DFT results

We ran HISS on the Mg-Sc-Ru compound MgSc3Ru2 (P4/mmm, no. 123) and found that its calculated band gap is 0.0 eV.

We ran SCAN on B4AlSbP2As2 (Imm2, no. 44) (remark: doubtful: it includes the strain energy of another functional's geometry) and found that its formation energy is -0.1 eV per atom.

We ran HSE on Rb4SbAsSn2H2 (Pm) and found that its volume is 34 Å³ per atom.

When a rhodium substitutional on aluminum (Rh_Al) in CaTi2O4-type MgAl2O4 (1 in 12) is calculated with HISS, the calculated widest gap near the Fermi level is 5.526 eV and the calculated gap between filled and empty levels is 5.526 eV.

We ran r2SCAN+D3(BJ) on an ultrathin sheet of BiSeBr (P3m1, no. 156) (2 layers) (remark: doubtful) and found that its electron affinity is 4.4 eV.

We ran HSE on AgAuLiPO4 (I-4, no. 82) (remark: doubtful: it includes the strain energy of another functional's geometry) and found that its energy of mixing from Ag2LiPO4 and Au2LiPO4 in the I-4 structure is 0.212 meV/atom.

We ran GGA-PBEsol on potassium lithium copper bromide (KLiCu2Br4) (I222, no. 23) (remark: without LO-TO splitting) and found that its highest zone-center phonon is 304 cm⁻¹.

When TiAlN2 (R-3m) is calculated with HSE, the calculated band gap is 0.0 eV.

We ran N12 on the Mg-Co-Sn compound Mg2CoSn (P63/mmc, no. 194) and found that its density of states within about 0.2 eV of the Fermi level is 0.556 states/eV per atom.

We ran mBEEF on a lithium substitutional on silicon (Li_Si) in Ba3SiO5 (I4/mcm, no. 140) (1 in 4) and found that its net spin moment of the cell is 3 μB and its largest spin moment on one atom is 0.444 μB.

When a tellurium substitutional on selenium (Te_Se) (site 3 of 5) in cadmium mercury selenide (Cd3Hg2Se5) (Cm, no. 8) (1 in 15) is calculated with PBE0+SOC, the calculated widest gap near the Fermi level is 1.204 eV and the calculated gap between filled and empty levels is 1.204 eV.

When Cd substituting for Cu in Cu3Sn (P63/mmc) (1 in 18) is calculated with HSE, the density of states within about 0.4 eV of the Fermi level is 0.206 states/eV per atom.

We ran r²SCAN on a copper substitutional on rhodium (Cu_Rh) in Rh-Co-Ni-Al compound RhCoNiAl3 (P4mm, no. 99) (1 in 4) (remark: doubtful) and found that its net spin moment of the cell is 3.112 μB.

When the neutral nickel vacancy (V_Ni) in Ni-Al compound NiAl7 (Fm-3m, no. 225) (64-atom cell, Al-rich) is calculated with SevenNet-l3i5 (machine-learned potential), the formation energy is 0.2 eV.

We ran HSE12s on a neutral N interstitial in HfZrTi4N6 (P3m1) (48-atom cell) and found that its density of states within about 0.4 eV of the Fermi level is 0.301 states/eV per atom.

When a (0 0 1)-oriented Ta4InSe4S4 surface (F-43m, no. 216) (5.2 Å film) is calculated with r²SCAN, the mean distance to the nearest neighbour is 2.458 Å, the distance between the film's outermost nuclei is 3.048 Å and the shortest distance between two atoms is 2.357 Å.